Task: estimate the HSE06 hybrid DFT result for Cr1 Ge4 V3 Zr4 [C2/m] (at 5 GPa).
Answer: atomic volume 16.0 A^3/atom

Q: What does DFT (PBEsol) give for Ag1 La1 Si1 [I4̄m2]?
A: The atomic volume is 23.0 A^3/atom.

Q: What does PET-MAD-S 1.6 (machine-learned potential) give for K1 Li1 S2 Zn1 [I4̄m2]?
A: The atomic volume is 20.5 A^3/atom.

Q: What does PET-OMat-S+D3(BJ) (machine-learned potential) give for Cd1 Hg2 Te6 Zn3 [Pmm2]?
A: The atomic volume is 31.4 A^3/atom.

Q: What does Hartree-Fock give for chalcopyrite MgGeAs₂?
A: The atomic volume is 25.5 A^3/atom.

Q: What does HISS give for Ba2 Ge1 O4 [I4/mmm] (under uniaxial strain of +2% in the [001] direction)?
A: The atomic volume is 14.7 A^3/atom.

Q: What does OFR2 give for Au1 Ge2 Zr1 [P4/nmm]?
A: The atomic volume is 17.8 A^3/atom.

Task: estimate the rMS-RPBEl result for Be2 Cd3 S1 Te4 [R3m].
Answer: atomic volume 28.7 A^3/atom